DFT results

MgV2O4 in Imma, Se substitutional on O (next to 2 Mg and 2 V), 1 in 16 | r²SCAN | lattice constant a: 6.025 Å | lattice constant b: 6.022 Å | lattice constant c: 8.513 Å | mean distance from the doped site to its 4 nearest neighbours: 2.394 Å | change in volume per atom: 5.127 %
Cu2CdSiSe4 in I-42m, S substitutional on Se, 1 in 16 | r²SCAN | lattice constant a: 5.723 Å | lattice constant c: 10.85 Å | mean distance from the doped site to its 4 nearest neighbours: 2.335 Å | change in volume per atom: -0.950 %
YPt3P in Pm, As substituting for P, 1 in 6 | r²SCAN | lattice constant a: 3.984 Å | lattice constant b: 3.986 Å | lattice constant c: 5.513 Å | mean distance from the doped site to its 5 nearest neighbours: 2.429 Å | change in volume per atom: 0.926 %
Ta5Mo3 in I4mm | r²SCAN | lattice constant a: 4.554 Å | lattice constant c: 13.12 Å
Mn3FeAl4 in P4/mmm, Co substitutional on Fe, 1 in 4 | GGA-PBEsol | lattice constant a: 2.797 Å | lattice constant c: 12.56 Å | mean distance from the doped site to its 8 nearest neighbours: 2.429 Å | change in volume per atom: 0.580 %
CrN in I4/mmm | r²SCAN | lattice constant a: 2.942 Å | lattice constant c: 4.135 Å
Ag2Cr2SiS6 in C2/m, Br substitutional on S (3-fold site), 1 in 18 | r²SCAN (remark: not the ground state) | lattice constant a: 6.048 Å | lattice constant b: 10.39 Å | lattice constant c: 7.186 Å | mean distance from the doped site to its 3 nearest neighbours: 2.713 Å | change in volume per atom: 0.590 %
MgIrZn2 in Fmmm | r²SCAN | lattice constant a: 5.371 Å | lattice constant b: 5.374 Å | lattice constant c: 7.936 Å | density: 10.07 g/cm³ | mean distance to the nearest neighbour: 2.686 Å | mean distance from Zn to its 12 nearest neighbours: 2.727 Å
In4Ga4As3Sb5 in Pmm2, Se substitutional on Sb (site 2 of 5), 1 in 10 | r²SCAN | lattice constant a: 4.371 Å | lattice constant b: 4.357 Å | lattice constant c: 24.72 Å | mean distance from the doped site to its 4 nearest neighbours: 2.681 Å | change in volume per atom: -0.245 %
GaAl7P4As4 in Cm, Pb substitutional on Al (site 3 of 7), 7.14% Pb | r²SCAN | lattice constant a: 17.35 Å | lattice constant b: 3.985 Å | lattice constant c: 13.18 Å | mean distance from the doped site to its 4 nearest neighbours: 2.704 Å | change in volume per atom: 2.651 %
CdBiO3 in R3 | r²SCAN | lattice constant a: 5.816 Å | lattice constant c: 14.76 Å | density: 8.513 g/cm³ | mean distance to the nearest neighbour: 2.174 Å | mean distance from Bi to its 6 nearest neighbours: 2.248 Å
Fe6GaSi in P4/mmm | GGA-PBEsol | lattice constant a: 3.954 Å | lattice constant c: 5.620 Å | density: 8.180 g/cm³ | mean distance to the nearest neighbour: 2.411 Å | mean distance from Si to its 8 nearest neighbours: 2.396 Å